First-principles data

compound & symmetry & case & method & remark & result \\
\hline
Hf-V-Al compound Hf$_{2}$VAl & No. 123 & - & DFT (r2SCAN) & - & crystal density 9.757 g/cm^3; mean NN distance 2.873 Å; cell parameter a 3.373 Å; c-axis lattice parameter 6.507 Å; mean distance between the aluminum site and the 14 closest atoms 3.094 Å \\
NaSc2SbO6 & R3 & - & DFT (PBEsol) & - & crystal density 4.510 g/cm^3; mean NN distance 2.043 Å; cell parameter a 5.388 Å; c-axis lattice parameter 14.53 Å; mean distance between the antimony site and the 6 closest atoms 2.010 Å \\
V-Ru-Co compound V$_{6}$RuCo & No. 200 & -1% uniaxial strain along [001] & DFT (r2SCAN) & - & crystal density 7.531 g/cm^3; mean NN distance 2.386 Å; shortest Co–neighbor distance in the first coordination shell 2.596 Å; longest Co bond length in the first coordination shell 2.622 Å; mean transverse strain ε$_{trans}$ 0.250 % \\
HfTaRu2O8 & C2/m & - & DFT (r2SCAN) & - & crystal density 8.351 g/cm^3; mean NN distance 2.004 Å; cell parameter a 9.307 Å; lattice parameter b 6.340 Å; c-axis lattice parameter 4.648 Å; lattice angle β of the conventional cell 90.20 deg \\
I$_{3}$F & No. 36 & - & HSE06+D3 & - & crystal density 4.250 g/cm^3; mean NN distance 2.395 Å; cell parameter a 8.074 Å; lattice parameter b 9.413 Å; c-axis lattice parameter 8.219 Å; I-site bond distance averaged over the first neighbor shell 2.527 Å \\
Co$_{3}$AlS$_{4}$ (cobalt aluminum sulfide) & No. 121 & - & DFT (r2SCAN) & - & crystal density 3.766 g/cm^3; mean NN distance 2.271 Å; cell parameter a 5.270 Å; c-axis lattice parameter 10.54 Å; mean distance between the cobalt site and the 4 closest atoms 2.289 Å \\
Ti-Cr compound Ti$_{8}$Cr & No. 139 & - & DFT (r2SCAN) & - & crystal density 4.850 g/cm^3; mean NN distance 2.676 Å; cell parameter a 9.762 Å; c-axis lattice parameter 3.125 Å; Ti-site bond distance averaged over the first neighbor shell 2.905 Å \\
Hf-Au-Zn compound HfAuZn$_{4}$ & No. 216 & - & DFT (r2SCAN) & - & crystal density 11.27 g/cm^3; mean NN distance 2.684 Å; cell parameter a 7.215 Å; mean distance between the zinc site and the 6 closest atoms 2.551 Å \\
Ru-Ir-Co compound Ru$_{3}$Ir$_{4}$Co & No. 38 & - & DFT (r2SCAN) & - & crystal density 17.32 g/cm^3; mean NN distance 2.635 Å; cell parameter a 3.784 Å; lattice parameter b 7.578 Å; c-axis lattice parameter 7.561 Å; mean distance between the iridium site and the 12 closest atoms 2.683 Å \\
Li2GaAlO4 & Pmn21 & - & DFT (PBEsol) & - & crystal density 3.506 g/cm^3; mean NN distance 1.831 Å; cell parameter a 6.087 Å; lattice parameter b 5.487 Å; c-axis lattice parameter 4.951 Å; mean distance between the gallium site and the 4 closest atoms 1.860 Å \\
Sc3BN4 & P-6m2 & - & DFT (r2SCAN) & doubtful & crystal density 3.353 g/cm^3; c-axis lattice parameter 8.198 Å \\
In$_{3}$GaP$_{3}$As & No. 8 & - & DFT (r2SCAN) & - & crystal density 4.849 g/cm^3; mean NN distance 2.477 Å; cell parameter a 13.69 Å; lattice parameter b 4.125 Å; c-axis lattice parameter 7.164 Å; lattice angle β of the conventional cell 99.89 deg \\
SbIn$_{3}$S$_{4}$Te$_{2}$ & No. 8 & - & hybrid DFT (HSE06) & - & crystal density 4.258 g/cm^3; mean NN distance 2.535 Å; cell parameter a 13.15 Å; lattice parameter b 7.622 Å; c-axis lattice parameter 8.263 Å; lattice angle β of the conventional cell 126.9 deg \\
Ti$_{3}$S$_{4}$SeTe & No. 156 & - & r2SCAN+D3(BJ) & - & crystal density 4.269 g/cm^3; mean NN distance 2.482 Å; cell parameter a 3.473 Å; c-axis lattice parameter 17.81 Å; mean distance between the titanium site and the 6 closest atoms 2.498 Å \\
Zr$_{4}$AlCN$_{4}$ & No. 44 & - & DFT (PBEsol) & - & crystal density 6.654 g/cm^3; mean NN distance 2.213 Å; cell parameter a 3.182 Å; lattice parameter b 4.546 Å; c-axis lattice parameter 15.87 Å; mean distance between the aluminum site and the 6 closest atoms 2.196 Å \\
Au3SbO6 & Cmmm & - & DFT (r2SCAN) & - & crystal density 9.933 g/cm^3; mean NN distance 2.028 Å; cell parameter a 6.282 Å; lattice parameter b 10.49 Å; c-axis lattice parameter 4.101 Å; mean distance between the antimony site and the 8 closest atoms 2.228 Å \\
TiVO4 & P-421m & - & DFT (PBEsol) & - & crystal density 4.503 g/cm^3; mean NN distance 1.899 Å \\
KAsO$_{3}$ & No. 71 & - & DFT (r2SCAN) & - & crystal density 2.982 g/cm^3; mean NN distance 1.952 Å; cell parameter a 5.895 Å; lattice parameter b 7.227 Å; c-axis lattice parameter 8.470 Å; O-site bond distance averaged over the first neighbor shell 1.729 Å \\
Y-Pd-Zn compound YPd$_{2}$Zn & No. 51 & - & DFT (r2SCAN) & - & crystal density 8.097 g/cm^3; mean NN distance 2.617 Å; cell parameter a 5.444 Å; lattice parameter b 4.345 Å; c-axis lattice parameter 6.366 Å; Pd-site bond distance averaged over the first neighbor shell 2.832 Å \\
CrFe3N4 & Pc & - & DFT (PBEsol) & - & crystal density 6.121 g/cm^3; mean NN distance 1.812 Å; cell parameter a 5.206 Å; lattice parameter b 5.929 Å; c-axis lattice parameter 5.186 Å; lattice angle β of the conventional cell 110.9 deg \\
FeGe$_{6}$Se$_{3}$Te$_{4}$ & No. 160 & - & r2SCAN+rVV10 & - & crystal density 6.151 g/cm^3; mean NN distance 2.781 Å; cell parameter a 4.058 Å; c-axis lattice parameter 70.38 Å; mean distance between the iron site and the 6 closest atoms 2.773 Å \\
Ga$_{2}$Sc$_{2}$Se$_{3}$Te$_{3}$ & No. 10 & - & r2SCAN+D3(BJ) & - & crystal density 5.317 g/cm^3; mean NN distance 2.598 Å; cell parameter a 7.062 Å; lattice parameter b 3.831 Å; c-axis lattice parameter 9.925 Å; lattice angle β of the conventional cell 99.06 deg \\
TaF$_{3}$Br & No. 12 & - & r2SCAN+D3(BJ) & - & crystal density 5.394 g/cm^3; mean NN distance 2.052 Å; cell parameter a 10.93 Å; lattice parameter b 6.275 Å; c-axis lattice parameter 7.833 Å; lattice angle β of the conventional cell 133.2 deg \\
PbSbSe2I & C2/m & - & hybrid DFT (HSE06) & - & crystal density 6.125 g/cm^3; mean NN distance 2.851 Å; cell parameter a 14.51 Å; lattice parameter b 4.194 Å; c-axis lattice parameter 10.95 Å; lattice angle β of the conventional cell 92.66 deg \\